Computed values

Crystal; Symmetry; Functional; Result; lab value
orthorhombic Zn₂AuSbO₆; Ibca, #73; r2SCAN+rVV10; enthalpy of formation -1.3 eV atom⁻¹; -
monoclinic Li₂Pb₂S₃; C2/m, #12; HSE; enthalpy of formation -0.9 eV atom⁻¹; -
monoclinic LiGaSiSe₄; Pc, #7; HSEsol; magnetic moment 0.0 μB per atom; -
rhombohedral NiO₂ (nickel dioxide); R-3m, #166; r2SCAN+U; V/N 10 Å^3/atom; -
GeW2O6; Cmcm; r²SCAN; V/N 14 Å^3/atom; -
cubic RaAc₂O₄; Fd-3m, #227; HSE; calculated band gap Eg 3.8 eV; -
trigonal AgInS₂ (silver indium sulfide); P3m1, #156; r²SCAN; "density 5.49 g cm⁻³; energy above the lowest-energy combination of other phases 31 meV per atom; crystal binding energy relative to isolated atoms 3.33 eV atom⁻¹"; AgInS2 (chalcopyrite, I-42d): density 5 g/cm³ (X-ray)
triclinic Ag₃HSe₂O₈; P-1, #2; HSE; calculated band gap Eg 2.6 eV; -
tetragonal Cu₂HfRuS₅; I-4, #82; r2SCAN+rVV10; enthalpy of formation -0.8 eV atom⁻¹; -
rhombohedral Ba₄Mo₂TcO₁₂; R-3m, #166; HSE; "max. atomic moment 1.69 Bohr magnetons; μ_0M_s 0.00 T; magnetic energy difference ΔE = E_other − EFM (lowest-energy other order) -28 meV per magnetic atom"; -
orthorhombic Ti₃O₅ (trititanium pentoxide); Cmc2₁, #36; r2SCAN+U; "shear modulus of elasticity 64 GPa; Young's modulus E 172 GPa"; -
orthorhombic AuSbO₂; Cmcm, #63; r2SCAN+rVV10; magnetic moment 0.0 μB per atom; -
rhombohedral CaV₆Tc₄O₂₄; R-3, #148; HSE; V/N 15 Å^3/atom; -
monoclinic Nb₄Tc₂O₁₅; C2/c, #15; r²SCAN; "density 5.44 g cm⁻³; energy above the lowest-energy combination of other phases 27 meV per atom; crystal binding energy relative to isolated atoms 6.27 eV atom⁻¹"; -
orthorhombic AgCd₂AlS₄; Cmmm, #65; r2SCAN+rVV10; V/N 19 Å^3/atom; -
trigonal Zn₂TiTe₄; P-3m1, #164; r2SCAN+rVV10; "density 5.73 g cm⁻³; energy above the lowest-energy combination of other phases 152 meV per atom; crystal binding energy relative to isolated atoms 3.12 eV atom⁻¹; Fermi-level density of states 0.54 per eV per atom"; -